B atoms randomly occupying interstitial sites in Ru (P63/mmc) (12.0 defects per 100 lattice sites) was studied in PBEsol, where its minimum B–B nearest-neighbor distance equals 1.92 angstrom, its shortest B–Ru distance equals 1.98 angstrom and its minimum Ru–Ru nearest-neighbor distance equals 2.44 angstrom. Within HSE06-D3(BJ)//r2SCAN+rVV10, the reaction O-AlMe2* + OH → O-AlMe(OH)* + Me (ligand's substitution by a radical; following O-H* + AlMe3 → O-AlMe2* + CH4; the grafted Al is bonded to one O and one OH of the surface) on low-cristobalite SiO2(101) carrying 4.9 single (Q³) SiOH groups per 100 Å² (simulation box cross-sectional area: 1.63 nm2) (remark: not checked against measurements; an electron probably moves on adsorption; the surface has already gained unpaired spins) is found to have a barrier height ΔE‡ referenced to the adsorbed reactant state of 0.10 eV. An O atom (bonded to 4 In; 3.59 Å from the defect) at an O vacancy (charge +2; the missing O was bonded to 3 In; nearest metals In at 2.6 Å, In at 2.6 Å, In at 2.7 Å, In at 3.1 Å and In at 3.5 Å) in amorphous 3:1:1 indium-gallium-zinc oxide was studied in r2SCAN (remark: such values missed their lab check; a learned potential made the glass), where its C_Q(¹⁷O) equals -2.28 MHz and its ηQ equals 0.68. Within r2SCAN+rVV10, N-substituted o-HfO2 (Pca2₁, polar) with N on 3.12% of anion sites and compensating vacancies on 1.56% of O sites (monodomain (111) film under -2% biaxial epitaxial strain, Hf32O61N2 cell, long axis along 1, polarization (relative to fluorite) along 3) (remark: not checked against measurements) is found to have a piezoelectric stress constant e33 of -1.39 C m⁻², a piezoelectric stress constant e31 of -1.02 C m⁻², a piezoelectric stress constant e32 of -1.37 C m⁻², a piezoelectric stress constant e15 of -0.08 C m⁻² and a piezoelectric stress constant e24 of 0.68 C m⁻². Platinum in an interstitial position (Pt_i) in InP was studied in r2SCAN+rVV10 (remark: the spin is unsure; a lower state may be missing), where its unpaired electron count at charge +2 equals 0.0, its unpaired electron count at charge +1 equals 1, its unpaired electron count at charge 0 equals 0.0 and its on-site magnetic moment of Pt in the +1 charge state, integrated over the PAW sphere equals 0.22 μ_B. Within RPBE//rev-vdW-DF2, the reaction SiH3SiH* → SiH3* + SiH* on Si-terminated TaSi2(10-12) (remark: not checked against measurements) is found to have a reaction energy for separately adsorbed reactants and products of -0.26 eV. Within binary-encounter-Bethe (BEB) theory on Hartree-Fock orbitals with an ωB97M-V threshold, gaseous BBr3(thf) (name: tribromo(tetrahydrofuran)boron) (remark: not checked against measurements) is found to have a total electron impact ionisation cross-section at 10 eV of 0.130 Å², a total electron impact ionisation cross-section at 12 eV of 1.40 Å², a total electron impact ionisation cross-section at 15 eV of 4.38 Å², a total electron impact ionisation cross-section at 20 eV of 9.80 Å², a total electron impact ionisation cross-section at 30 eV of 17.3 Å² and a total electron impact ionisation cross-section at 50 eV of 23.3 Å². Sr-site-substituted SrTiO3 in the perovskite structure (1 Ba per 4 f.u.) ((001) film at -3% biaxial strain, space group Cmm2) was studied in PBEsol (remark: not checked against measurements; for one orientation of the dopants), where its deformation energy vs. the unstressed lattice equals 94.2 meV per formula unit and its average biaxial stress (+ tensile, − compressive) equals -8.6 GPa. A zirconium vacancy (V_Zr) in HfO4Zr (Pc) (polar orthorhombic phase, Hf and Zr in alternate (001) planes, charge -1, spin 1/2, about C1 symmetry, nucleus: O with 2 Hf at 2.15 to 2.22 Å and 2 Zr at 2.16 to 2.32 Å, 2.48 Å from the atom with the most spin) was studied in DD-PBE0 on HSE06 geometries (remark: the state is in doubt), where its isotropic hyperfine interaction with the oxygen-17 nucleus equals -0.80 MHz, its A_dip(¹⁷O) (A∥ = A_iso + 2A_dip) equals -4.08 MHz, its nuclear quadrupole coupling constant of ¹⁷O equals -1.11 MHz and its Voronoi spin population of the atom equals 0.021 electrons. Within ωB97X-D3(BJ), gaseous MgCl(OEt)⁻ (doublet, anion of: chloro(ethoxo)magnesium) is found to have a d(Mg–Cl) of 2.318 angstrom, a d(Mg–O) of 1.871 angstrom and a Cl–Mg–O angle of 115 deg. Within PBEsol on HSE06 geometries, the germanium self-interstitial (Ge_i) in zinc-blende GeSi (an ordered alloy, charge +1, spin 1/2, about Cs symmetry, nucleus: Si with 4 Ge at 2.40 to 2.41 Å, 4.62 Å from the atom with the most spin) (remark: this charge is never the stable one) is found to have a Voronoi spin population of the atom of 0.029 electrons. An ordered monolayer of the thiol C12H26S (R-SH → RS* + H*, R = dodecyl, H* on a surface anion) on clean (111) facet of Cu2O (4.84 × 10¹⁴ molecules/cm², 3 per cell) was studied in r2SCAN+rVV10 on rev-vdW-DF2 geometries (remark: not checked against measurements; a non-stoichiometric surface may be more stable; the molecules pull a cation off the surface, and may etch it), where its monolayer formation energy per molecule from the uncoated substrate and the vapor (negative values favorable) equals -2.68 eV. Within r2SCAN + Boltzmann transport, LuOs2Si2 (I4/mmm) (remark: this method missed its lab check) is found to have an electron mean free path λ along a at 295 K, from the ρλ product and the phonon-limited resistivity of 6.23 nm, an EMFP at 295 K, ∥ c (ρλ product / phonon-limited resistivity) of 5.56 nm, an a-axis electron mean free path at 295 K (current-weighted average) of 6.84 nm and a current-weighted electron mean free path along the c axis at 295 K of 5.92 nm. A germanium dopant on a silicon site (Ge_Si) in beta-N4Si3 (neutral, defect concentration 1 × 10²⁰ cm⁻³) was studied in PBEsol (partly with r2SCAN force constants) + T-matrix and Boltzmann transport (remark: the same calculation in r2SCAN missed its lab check; this method makes the pure crystal's conductivity far too high), where its average defect scattering rate of 2 THz phonons from mass contrast alone equals 0.46 ns⁻¹, its average defect scattering rate of 3 THz phonons from mass contrast alone equals 3.4 ns⁻¹, its average defect scattering rate of 4 THz phonons from mass contrast alone equals 10 ns⁻¹, its average defect scattering rate of 6 THz phonons from mass contrast alone equals 87 ns⁻¹, its average defect scattering rate of 8 THz phonons from mass contrast alone equals 63 ns⁻¹ and its average defect scattering rate of 12 THz phonons from mass contrast alone equals 48 ns⁻¹. the reaction C2H5* → CH3CH* + H* on Co/Si-terminated CoSi(100) was studied in harmonic transition-state theory on r2SCAN+rVV10//rev-vdW-DF2 (remark: the same calculation in rev-vdW-DF2 missed its lab check on barriers; the slab's lower magnetic state isn't used), where its 200 °C forward rate constant, log10(k/s⁻¹) equals 8.6, its 300 °C forward rate constant, log10(k/s⁻¹) equals 9.3, its 400 °C forward rate constant, log10(k/s⁻¹) equals 9.9 and its log₁₀(k_−1/s⁻¹), reverse step, per site with θ = 1 for each reacting adsorbate, T = 300 °C equals 11.1. Within HSE06 on r2SCAN+rVV10 geometries, Nb in place of Li at the 180° domain wall on (11-20) in R3c LiTaO3 (the Y wall, charge +4, defect at (0.25, 0.25, 0.25) of the non-polar parent's rhombohedral cell, one defect per 81 Å² of wall) (remark: not checked against measurements; the periodic cell distorts the wall's potential step; uncorrected for its images' field, which can attract the wall) is found to have an energy barrier for the domain wall to step through the defect in the easier direction of 1.173 eV, an energy barrier for the DW to step through the point defect, hard direction of motion of 1.187 eV, an overall activation energy for the domain wall to cross the defect, easier direction of 1.187 eV and a highest overall energy barrier for domain-wall motion past the defect in the harder direction of 1.215 eV. Within r2SCAN, HfO2:Al (Pca2₁, 6.25% cation-site substitution, 1.56% of O sites vacant for charge balance) (εxx = εyy = +2% referred to the polar phase's (001) plane, this phase's own lowest-energy orientation, one SQS realization, Hf30Al2O63) (remark: not checked against measurements) is found to have a pseudocubic lattice parameter, shortest axis of 4.961 angstrom, a middle pseudocubic lattice parameter of 5.111 angstrom and a maximum pseudocubic lattice parameter of 5.349 angstrom. Within rev-vdW-DF2//r2SCAN+rVV10, the etch step F2(g) → F (on a further Si) + F (on the site's neighbour Si and the site's own Si), with the surface's Si-Si (the named bond) parted (the first reaction of F2 near the Si-Si back bond of (*Ge)(*Si)(*SiF)SiF; Ge in place of one of the site's Si neighbours) on F-Si(100) surface (2×1, 1 F on each dimer atom) (simulation box with 1.18 nm² in-plane area) (remark: not checked against measurements) is found to have an energy change on adsorption of the intact reactant (negative if bound) of -0.19 eV and a reaction energy from separated reactants to product of -5.59 eV. Within r2SCAN + Boltzmann transport with electron-phonon scattering, Ag2Ba (P6/mmm) (remark: this method missed its lab check) is found to have a phonon-limited electrical resistivity along a at 295 K of 11.8 μΩ·cm, an electron-phonon resistivity at 295 K along [001] of 21.6 μΩ·cm, a phonon-limited electrical resistivity at 295 K from the direction-averaged conductivity of 13.9 μΩ·cm and a λ_mfp at 295 K, from ρλ/ρe-ph of 16.3 nm. tetragonal (P42/nmc) ZrO2 doped with 6.25 at.% Ce (cation basis) (stress-free, Zr30Ce2O64 SQS supercell, one configuration) was studied in HSE06 (remark: not checked against measurements), where its computed band-gap energy (counting any defect levels) equals 4.4 eV. the aqueous cleavage of the Si-H bond of Si(OSiH3)3-H (a cluster model of silicon's native oxide) by water (helped by H3PO4) (plus 3 explicit H2O, etchant conc. 1 M, proceeding associatively) was studied in LC-ωPBE-D3(BJ)/SMD//B3LYP-D4 (remark: this method missed its lab check; in ωB97M-V/SMD it lies below a neighboring minimum, so is no barrier from that side), where its activation free energy from the separated reactants to the first transition state (Si–O bond formation) at 25 °C equals 69.1 kJ/mol. Cu2SnTe3 (Imm2) (r2SCAN-relaxed structure, a < c < b) was studied in r2SCAN (remark: without dispersion, so weakly bound layers or chains may lie too far apart; its Fermi surface is small, so slight doping could change this greatly; it has a gap, or nearly one, in some functional, so may be no metal), where its (ρ₀λ)_a, constant mean free path equals 174 ×10⁻¹⁶ Ω m², its b-axis ρ₀λ figure of merit in the constant-mean-free-path approximation equals 408 ×10⁻¹⁶ Ω m², its ρλ along the c axis at constant λ equals 246 ×10⁻¹⁶ Ω m² and its ratio λ/⟨σ⟩ of mean free path to direction-averaged conductivity (constant λ) equals 244 ×10⁻¹⁶ Ω m². *HCO → *CH + *O over W(110) was studied in rev-vdW-DF2 (remark: this method missed its lab check), where its forward activation barrier from the adsorbed reactant equals 0.18 eV. The etch step (*Ge)GeF3 + HF(g) + H2O(g) → *GeH + GeF4(g) + H2O(g) (HF breaking the last Ge-Ge back bond, with H2O as the proton's relay; once the site has reacted with 2 HF) on H-Ge(100) surface (2×1, 1 H on each dimer atom) (simulation box with 1.28 nm² in-plane area) was studied in r2SCAN+rVV10, where its Ge-F distance at the transition state (a bond that the reaction forms) equals 1.83 Å, its O-H distance at the transition state (a bond that the reaction forms) equals 1.00 Å, its Ge-H distance at the transition state (a bond that the reaction forms) equals 1.87 Å, its scissile F–H bond length in the transition structure equals 1.61 angstrom, its scissile O–H bond length in the transition structure equals 1.32 angstrom and its TS bond distance of the Ge–Ge bond cleaved in the reaction equals 3.03 angstrom.